* NiGeO<sub>3</sub> (No. 63): DFT-r2SCAN net magnetization 0.4 μ_B/atom